First-principles data

Cs2CuCdCl6 in I4/mmm | r2SCAN+rVV10 | total magnetic moment per atom 0.00 Bohr magnetons per atom
F$_{6}$MgO$_{2}$V$_{2}$ in No. 5 | r2SCAN+U | total magnetic moment per atom 0.18 Bohr magnetons per atom
InMg$_{5}$Y$_{4}$ in No. 12 | r2SCAN | total magnetic moment per atom 0.02 Bohr magnetons per atom
FeIn$_{2}$O$_{6}$Sn in No. 1 | r2SCAN+U | total magnetic moment per atom 0.00 Bohr magnetons per atom